First-principles data

α-Al2O3 in R-3c, Hf on Al's site next to interstitial O, charge +2, spin 1/2, about C1 symmetry, nucleus: Al with 6 O at 1.75 to 1.93 Å, 1.78 Å from the atom with the most spin by HSE06 (remark: the isotropic part lacks core polarization) => isotropic ²⁷Al hyperfine coupling a -24.4 MHz, axial ²⁷Al hyperfine coupling b (A∥ = a + 2b) 0.96 MHz
wurtzite aluminum nitride, defect pair of the nitrogen self-interstitial and a silicon-for-aluminum substitution, charge -1, spin 1/2, about C1 symmetry, nucleus: Al with 4 N at 1.89 to 1.93 Å, 2.7 Å from the atom with the most spin by PBEsol on HSE06 geometries (remark: this charge is never the stable one; the isotropic part lacks core polarization) => isotropic ²⁷Al hyperfine coupling a 4.87 MHz, axial ²⁷Al hyperfine coupling b (A∥ = a + 2b) 5.67 MHz